Simulation summary

[rev-vdW-DF2] the reaction Ti(N(CH3)2)2Cl2(g) + 2 Si3H8(g) → TiSi2(s) + 2 CH3NCH2(g) + 2 SiH3Cl(g) + 2 H2(g) + 2 SiH4(g) (remark: this method missed its lab check, putting depositions too far uphill): electronic energy change of the reaction, ΔE = 2.26 eV, Δ_rG at 200 °C, p_i = 1 bar for every gas = -0.87 eV, Δ_rG at 300 °C, p_i = 1 bar for every gas = -1.42 eV, Δ_rG at 400 °C, p_i = 1 bar for every gas = -1.97 eV
[rev-vdW-DF2] reaction 2 Cu(P(CH3)3)(acac)(g) → Cu(s) + Cu(acac)2(g) + 2 P(CH3)3(g), acac: acetylacetonate (remark: this method missed its lab check, putting depositions too far uphill): electronic energy change of the reaction, ΔE = 0.54 eV, Δ_rG at 200 °C, p_i = 1 bar for every gas = -0.07 eV, Δ_rG at 300 °C, p_i = 1 bar for every gas = -0.18 eV, Δ_rG at 400 °C, p_i = 1 bar for every gas = -0.28 eV
[optB88-vdW//rev-vdW-DF2] reaction Ir(cod)Cp(g) + 23/5 N2H4(g) → Ir(s) + 46/5 HCN(g) + 11/2 H2(g) + 19/5 CH4(g), cod: 1,5-cyclooctadiene (remark: this method missed its lab check, putting depositions too far uphill): electronic energy change of the reaction, ΔE = 5.50 eV, Δ_rG at 200 °C, p_i = 1 bar for every gas = -5.98 eV, Δ_rG at 300 °C, p_i = 1 bar for every gas = -7.92 eV, Δ_rG at 400 °C, p_i = 1 bar for every gas = -9.87 eV
[r2SCAN+rVV10//rev-vdW-DF2] the reaction WCl5(g) + 5 SiH(CH3)3(g) → W(s) + 5 SiCl(CH3)3(g) + 5/2 H2(g) (remark: this method missed its lab check, putting depositions too far uphill): electronic energy change of the reaction, ΔE = -4.62 eV, Δ_rG at 200 °C, p_i = 1 bar for every gas = -5.27 eV, Δ_rG at 300 °C, p_i = 1 bar for every gas = -5.39 eV, Δ_rG at 400 °C, p_i = 1 bar for every gas = -5.52 eV
[RPBE//rev-vdW-DF2] reaction Sc(acac)3(g) + 1/2 Si2H6(g) → ScSi(s) + 9/4 CH3C(O)CHCCH2(g) + 15/4 CO(g) + 21/4 H2(g), acac: acetylacetonate (remark: this method missed its lab check, putting depositions too far uphill): electronic energy change of the reaction, ΔE = 12.93 eV, Δ_rG at 200 °C, p_i = 1 bar for every gas = 4.74 eV, Δ_rG at 300 °C, p_i = 1 bar for every gas = 3.31 eV, Δ_rG at 400 °C, p_i = 1 bar for every gas = 1.87 eV
[optB88-vdW//rev-vdW-DF2] the reaction 1/2 [Cu(iPr-amd)]2(g) + 2 Al(CH3)3(g) → CuAl(s) + Al(iPr-amd)(CH3)2(g) + 1/2 CH2CCH2(g) + 5/2 CH4(g), iPr-amd: N,N'-diisopropylacetamidinate (remark: this method missed its lab check, putting depositions too far uphill): electronic energy change of the reaction, ΔE = -2.64 eV, Δ_rG at 200 °C, p_i = 1 bar for every gas = -3.15 eV, Δ_rG at 300 °C, p_i = 1 bar for every gas = -3.25 eV, Δ_rG at 400 °C, p_i = 1 bar for every gas = -3.35 eV
[optB88-vdW//rev-vdW-DF2] reaction NiCp(NO)(g) + HCHO(g) → Ni(s) + 5/2 C2H2(g) + CO(g) + H2(g) + NO(g) (remark: this method missed its lab check, putting depositions too far uphill): electronic energy change of the reaction, ΔE = 6.41 eV, Δ_rG at 200 °C, p_i = 1 bar for every gas = 3.38 eV, Δ_rG at 300 °C, p_i = 1 bar for every gas = 2.84 eV, Δ_rG at 400 °C, p_i = 1 bar for every gas = 2.29 eV
[optB88-vdW//rev-vdW-DF2] reaction MoCp2Cl2(g) + 5/4 (CH3)2NNH2(g) → Mo(s) + 7/4 CpH(g) + 5/4 CH3NCH2(g) + 5/4 HCN(g) + 2 HCl(g) (remark: this method missed its lab check, putting depositions too far uphill): electronic energy change of the reaction, ΔE = 3.30 eV, Δ_rG at 200 °C, p_i = 1 bar for every gas = -0.34 eV, Δ_rG at 300 °C, p_i = 1 bar for every gas = -0.99 eV, Δ_rG at 400 °C, p_i = 1 bar for every gas = -1.64 eV
[RPBE//rev-vdW-DF2] reaction RuCp2(g) + 8/3 HCHO(g) → Ru(s) + 5 C2H2(g) + 8/3 CO(g) + 8/3 H2(g) (remark: this method missed its lab check, putting depositions too far uphill): electronic energy change of the reaction, ΔE = 10.64 eV, Δ_rG at 200 °C, p_i = 1 bar for every gas = 4.77 eV, Δ_rG at 300 °C, p_i = 1 bar for every gas = 3.73 eV, Δ_rG at 400 °C, p_i = 1 bar for every gas = 2.68 eV
[rev-vdW-DF2] reaction CoH(PF3)4(g) + 2 SiH3N(CH3)2(g) → CoSi2(s) + 2 HN(CH3)2(g) + 4 PF3(g) + 5/2 H2(g) (remark: this method missed its lab check, putting depositions too far uphill): electronic energy change of the reaction, ΔE = 0.84 eV, Δ_rG at 200 °C, p_i = 1 bar for every gas = -3.01 eV, Δ_rG at 300 °C, p_i = 1 bar for every gas = -3.76 eV, Δ_rG at 400 °C, p_i = 1 bar for every gas = -4.51 eV